Computed values

PdSi [Pnma], MnP prototype, b < a < c setting, [010] tensile loading, other stresses relaxed to zero
functional: DFT-r2SCAN
remark: past the first instability in r2SCAN
stiffness of the softest long-wavelength acoustic wave (at 15% tensile strain): -216.4 GPa
stiffness of the softest long-wavelength acoustic wave (at 17.5% tensile strain): -287.7 GPa

gaseous SO2I2, name: diiododioxosulfur
functional: binary-encounter-Bethe (BEB) theory on G0W0 levels//ωB97X-D3(BJ)
remark: this method missed its lab check
peak total electron-impact ionization cross section: 15.6 Å²

Ag-substituted m-phase Hf0.5Zr0.5O2 (P21/c) with an Ag cation fraction of 6.25% and a compensating O-vacancy fraction of 4.69%, relaxed lattice parameters and positions (zero stress), one Hf15Zr15Ag2O61 SQS, no configurational averaging
functional: DFT-PBEsol
mean static permittivity (at fixed strain): 18.8
lowest principal static permittivity (at fixed strain): 16.0
middle principal static permittivity (at fixed strain): 19.6
highest principal static permittivity (at fixed strain): 20.7

a-InGaZnO4, reaction Zn-O + NH3 → Zn-NH2 + H-O of one molecule with one Zn-O bond, lowest-lying among such bonds considered
functional: rev-vdW-DF2 on r2SCAN+rVV10 geometries
remark: the same calculation in r2SCAN+rVV10 missed its lab check on reaction energies; a learned potential made the glass; the search is unsure in glasses with a metal; the attacked bond doesn't fully break
reaction energy (from the free gas and the empty glass, negative if favourable): -0.20 eV

α-cristobalite SiO2(101) at a single-silanol coverage of 4.9 groups/nm², etch step (*CH2)(*O)2SiF + H(g) → (*CH2)(*O)SiHF + *O• (H• breaking the Si-O back bond, from the Si side; CH2 in place of one of the site's O neighbours), periodic slab with a lateral area of 1.63 nm²
functional: r2SCAN+rVV10
length of the new Si-H bond in the product: 1.47 Å

gas-phase ligand-exchange reaction IrCl3 + SiH(CH3)3 → IrHCl2 + SiCl(CH3)3
functional: ωB97X-D3(BJ)
transition-state entropy at 298 K and 1 bar (relative to the separated reactants, triplet path, step 2 of 2): -173.0 J/(mol K)
zero-point contribution to the transition-state enthalpy (relative to the separated reactants, triplet path, step 2 of 2): 4.2 kJ/mol

otherwise clean InAs(001)-β2(2×4), reaction C2H5* + H* → C2H6(g) (recombinative desorption) at a threefold atom at the trench's edge and the dimer atom that it bears (In-C2H5 and As-H), 2.96 nm² cell
functional: transition-state theory on HSE06-D3(BJ)//r2SCAN+rVV10
remark: r2SCAN+rVV10 missed its lab check on barriers; a higher saddle may lie on the way
log10 of the rate constant of crossing the barrier in s⁻¹ (400 °C): 0.7
log10 of the rate constant of crossing the barrier in s⁻¹ (550 °C): 3.0
log10 of the rate constant of crossing the barrier in s⁻¹ (700 °C): 4.5

W diffusion along the (21-31) twin boundary in hcp Ru
functional: DFT-PBEsol
remark: the same calculation in r2SCAN missed its lab check
segregation energy from its most stable site in bulk Ru (negative if bound): -0.27 eV

Zn4SeS3 [P-43m], cobalt at an interstitial site, ordered structure, atoms exchanged with the bulk elements
functional: r2SCAN with HSE06 band edges
remark: a lower state may be missing; not checked against measurements
formation energy with Fermi level in mid gap: 1.81 eV
most stable charge with Fermi level in mid gap: 1 e

(0001) surface of β-Si3N4 bearing 6.0 NH2 and 6.0 NH per square nanometer, band of the symmetric N-H stretch of hydrogen-bonded NH2 bonded to Hf and Si (one mode per cell) at the reacting site after the step N-H* + HfI4 → N-HfI3* + HI, lateral cell size 1.5 nm²
functional: r2SCAN+rVV10
remark: not checked against measurements; the product may have lower forms
infrared intensity (per cell, field normal to the surface): 0.0 km/mol

Si28B6P4O75 model of BPSG with three B and two P for every 14 Si, reaction P-O + HCl → P-Cl + H-O of one molecule with one P-O bond, a single P–O bond of 1.56 Å picked for a low-lying TS, where the attacked P has 4 O neighbours and the leaving O has 1 P and 1 Si, inclined at 134° to the bond, in the reacted structure
functional: r2SCAN+rVV10
remark: the glass is a bond-switching model
Bader charge of the attacked P: 3.57 e
Bader charge of the leaving O: -1.48 e
Bader charge of the molecule's Cl: -0.61 e
Bader charge of the transferred H: 0.66 e

α-Al2O3 [R-3c], substitutional manganese on the aluminum site, charge +1, spin 3/2, about C3 symmetry, nucleus: Mn with 6 O at 1.87 to 1.92 Å, part of the defect and with the most spin
functional: PBEsol on HSE06 geometries
net spin on the atom (in its Voronoi cell): 2.699 electrons